Simulation summary

* HfTiSe2Te2 (space group P2/m): optB88-vdW density of electronic states g(E) within roughly 0.2 eV on either side of the Fermi level 0.282 states/eV per atom